First-principles data

At the r2SCAN level, La<sub>2</sub>B<sub>4</sub>O<sub>9</sub> (space group P-1, No. 2) shows a mass density of 4.99 g cm⁻³, an energy relative to competing phases of 8 meV per atom and an atomisation energy per atom of 6.94 eV atom⁻¹. According to r2SCAN, Sr<sub>3</sub>B<sub>2</sub>N<sub>4</sub> (space group Fd-3m, No. 227) has a mass density of 3.79 g cm⁻³, an energy relative to competing phases of 14 meV per atom and an atomisation energy per atom of 5.38 eV atom⁻¹. In the lab, Sr3B2N4 (α, cubic, Im-3m) shows a density of 3.8 g/cm³ (calculated from X-ray cell). According to r2SCAN, PdAu<sub>7</sub> (space group I4/mmm, No. 139) has a mass density of 17.95 g cm⁻³, an energy relative to competing phases of -2 meV per atom, an atomisation energy per atom of 3.56 eV atom⁻¹ and a DOS(E<sub>F</sub>) of 0.28 per eV per atom. According to r2SCAN+rVV10, Zn5TeS6 (space group P42/mmc) has a mass density of 4.30 g cm⁻³, an energy relative to competing phases of 48 meV per atom and an atomisation energy per atom of 3.21 eV atom⁻¹. At the r2SCAN level, LuGe<sub>7</sub>Te<sub>2</sub> (space group P-3m1, No. 164) shows a mass density of 5.92 g cm⁻³, an energy relative to competing phases of 57 meV per atom, an atomisation energy per atom of 3.94 eV atom⁻¹ and a DOS(E<sub>F</sub>) of 0.08 per eV per atom. According to r2SCAN+U, Cr<sub>2</sub>MoO<sub>6</sub> (space group Pbcn, No. 60) has a mass density of 5.37 g cm⁻³ and an energy relative to competing phases of 27 meV per atom. According to r2SCAN, CsMn<sub>3</sub>WSi<sub>8</sub>O<sub>24</sub> (space group P2, No. 3) has a mass density of 3.51 g cm⁻³, an energy relative to competing phases of 47 meV per atom and an atomisation energy per atom of 6.04 eV atom⁻¹. At the r2SCAN+U level, pyrochlore Mn<sub>2</sub>In<sub>2</sub>O<sub>7</sub> shows a mass density of 6.50 g cm⁻³ and an energy relative to competing phases of -26 meV per atom. According to r2SCAN, Mg<sub>5</sub>W<sub>2</sub>N<sub>7</sub> (space group P-1, No. 2) has a mass density of 6.95 g cm⁻³, an energy relative to competing phases of 138 meV per atom, an atomisation energy per atom of 5.08 eV atom⁻¹ and a DOS(E<sub>F</sub>) of 0.23 per eV per atom. According to r2SCAN, Ta<sub>3</sub>VSb<sub>12</sub>O<sub>32</sub> (space group P1, No. 1) has a mass density of 6.73 g cm⁻³, an energy relative to competing phases of 8 meV per atom and an atomisation energy per atom of 5.00 eV atom⁻¹. At the r2SCAN level, LaMn<sub>3</sub>Ti<sub>4</sub>O<sub>12</sub> (space group Im-3, No. 204) shows a mass density of 5.28 g cm⁻³, an energy relative to competing phases of 30 meV per atom, an atomisation energy per atom of 6.31 eV atom⁻¹ and a DOS(E<sub>F</sub>) of 0.23 per eV per atom. At the r2SCAN level, PdAlSi (space group F-43m, No. 216) shows a mass density of 5.53 g cm⁻³, an energy relative to competing phases of 120 meV per atom, an atomisation energy per atom of 4.62 eV atom⁻¹ and a DOS(E<sub>F</sub>) of 0.32 per eV per atom. At the r2SCAN level, Ti<sub>2</sub>GeO<sub>6</sub> (space group P-1, No. 2) shows a mass density of 3.64 g cm⁻³, an energy relative to competing phases of 69 meV per atom and an atomisation energy per atom of 6.12 eV atom⁻¹. According to r2SCAN, CsNbB<sub>2</sub>O<sub>6</sub> (space group Pmn2<sub>1</sub>, No. 31) has a mass density of 3.86 g cm⁻³, an energy relative to competing phases of -12 meV per atom and an atomisation energy per atom of 6.37 eV atom⁻¹. According to r2SCAN, TlB3O5 (space group P212121) has a mass density of 4.76 g cm⁻³, an energy relative to competing phases of -6 meV per atom and an atomisation energy per atom of 6.21 eV atom⁻¹. At the r2SCAN+rVV10 level, InTe<sub>3</sub> (space group P-3m1, No. 164) shows a mass density of 5.84 g cm⁻³, an energy relative to competing phases of 122 meV per atom, an atomisation energy per atom of 2.69 eV atom⁻¹ and a DOS(E<sub>F</sub>) of 0.01 per eV per atom. At the r2SCAN level, Ni<sub>4</sub>AlSi<sub>3</sub> (space group R3, No. 146) shows a mass density of 6.38 g cm⁻³, an energy relative to competing phases of 40 meV per atom and a DOS(E<sub>F</sub>) of 0.24 per eV per atom. According to r2SCAN, Ir4SnSb3 (space group R3) has a mass density of 13.92 g cm⁻³, an energy relative to competing phases of 307 meV per atom, an atomisation energy per atom of 4.92 eV atom⁻¹ and a DOS(E<sub>F</sub>) of 0.43 per eV per atom. At the r2SCAN+rVV10 level, Bi2CoIrSe2 (space group P212121) shows a mass density of 11.20 g cm⁻³, an energy relative to competing phases of 51 meV per atom and an atomisation energy per atom of 4.08 eV atom⁻¹. At the r2SCAN level, LiInO<sub>2</sub> (space group R-3m, No. 166) shows a mass density of 5.86 g cm⁻³, an energy relative to competing phases of 19 meV per atom and an atomisation energy per atom of 4.35 eV atom⁻¹. At the r2SCAN level, MoPd<sub>25</sub>Sn<sub>6</sub> (space group Pm-3m, No. 221) shows a mass density of 11.44 g cm⁻³, an energy relative to competing phases of 25 meV per atom, an atomisation energy per atom of 4.36 eV atom⁻¹ and a DOS(E<sub>F</sub>) of 0.34 per eV per atom. According to r2SCAN, Ni<sub>3</sub>Sb (space group P-4m2, No. 115) has a mass density of 8.53 g cm⁻³, an energy relative to competing phases of 121 meV per atom, an atomisation energy per atom of 4.13 eV atom⁻¹ and a DOS(E<sub>F</sub>) of 0.70 per eV per atom. According to r2SCAN+U, K3ZnW2O9 (space group Cmme) has a mass density of 4.04 g cm⁻³ and an energy relative to competing phases of 177 meV per atom. According to r2SCAN+rVV10, Bi<sub>2</sub>VSbO<sub>6</sub>(SeO<sub>4</sub>)<sub>2</sub> (space group P-31c, No. 163) has a mass density of 5.59 g cm⁻³, an energy relative to competing phases of 89 meV per atom and an atomisation energy per atom of 4.20 eV atom⁻¹.